Simulation summary

- BaCa$_{3}$O$_{4}$ (C2/m, No. 12): GGA-PBEsol d$_{min}$(Ba–first shell) 2.616 Å, maximum distance from Ba to its first-shell neighbors 2.643 Å